First-principles data

CaFeO4 in I-4, at the lattice parameters of CaRuO4 | PBEsol+SOC | maximum spin magnetic moment on a single atom 1.179 Bohr magnetons | magnitude of the largest atomic orbital magnetic moment 0.022 Bohr magnetons
PbMnF6 in R-3 | BEEF-vdW | maximum spin magnetic moment on a single atom 2.718 Bohr magnetons